Computed values

crystal & system & theory & remark & result \\
\hline
α-cristobalite SiO$_{2}$(101) surface with a coverage of 4.9 Cl/nm² & etch step (*O)2SiCl2 + HCl(g) → (*O)SiCl3 + *OH (HCl breaking the Si-O back bond; once the site has reacted with 1 HCl), 1.63 nm² cell & HSE06-D3(BJ)//r2SCAN+rVV10 with a ωB97M-V cluster correction & not checked against measurements & initial-state adsorption energy E$_{ad}$ (negative for binding) -0.14 eV; energy of the product state with respect to the non-interacting reactants 0.97 eV \\
Cl/Ge(001)-(2×1) & reaction PH3(g) + Cl* → PH2* + HCl(g) (exchange with a surface group; the two bonds swap partners) at a surface Ge atom, 2.56 nm² cell & r2SCAN+rVV10 & not checked against measurements & pre-reaction adsorption energy, negative when bound -0.14 eV; reaction energy with both reactants and products at infinite separation 0.13 eV; ΔE$_{rxn}$ from the separated reactants to the adsorbed products, prior to desorption 0.03 eV; desorption energy of the volatile product 0.10 eV \\
a-Si$_{3}$N$_{4}$ (4.3 F nm⁻², 4.3 NH nm⁻²) & etch step (*N)2SiF2 + H(g) → (*N)SiHF2 + *N• (H• breaking the Si-N back bond, from the Si side; once the site has reacted with 1 HF), at a site with one Si that starts bonded to F at 1.58, F at 1.58, N at 1.72 and N at 1.74 Å, whose 1.74 Å bond breaks, 1.16 nm² cell & HSE06-D3(BJ)//r2SCAN+rVV10 & not checked against measurements; one patch of a glass that a learned potential made; one site of one small amorphous model; the surface is metastable, as it has a lower form & initial-state adsorption energy E$_{ad}$ (negative for binding) -0.03 eV \\
(100) silicon with a 2×1 dimer reconstruction and every dimer atom singly I-terminated & etch step (*Si)2(*SiI)SiI + H2O(g) → (*Si)2SiI(OH) + *SiHI (H2O breaking the Si-Si dimer bond), 1.18 nm² cell & HSE06-D3(BJ)//r2SCAN+rVV10 & not checked against measurements; includes the strain of a crowded layer & initial-state adsorption energy E$_{ad}$ (negative for binding) -0.19 eV; energy of the product state with respect to the non-interacting reactants 0.71 eV \\